Task: estimate the r²SCAN molecular dynamics result for the recoil ejection of O from the surface of bare α-Al2O3(0001) (single recoil event of 14.14 eV, O knocked outward at 0° to the surface normal, starting 0.14 Å below the highest atom, 3 O-Al bonds to the substrate, 1.37 nm² supercell at 0 K).
Answer: force pulling the O atom back toward the surface at 4.19 fs 3.92 eV/Å, force pulling the O atom back toward the surface at 8.7 fs 5.16 eV/Å, force pulling the O atom back toward the surface at 12.9 fs 5.08 eV/Å, force pulling the O atom back toward the surface at 18.65 fs 3.16 eV/Å, force pulling the O atom back toward the surface at 25.05 fs 2.11 eV/Å and force pulling the O atom back toward the surface at 32 fs 1.96 eV/Å